Simulation summary

InGaZnO4 (R3m) with Sb on 11.1% of the In sites (1.4×10²¹ cm⁻³), crystal with Ga and Zn in separate layers, periodic array of neutral dopants, at the undoped r2SCAN lattice, no spin-orbit coupling
functional: TASK on r²SCAN geometries
remark: not checked against measurements
calculated band gap of the undoped host: 2.672 eV
calculated gap between the doped cell's filled and empty bands (at the sampled k-points): 1.425 eV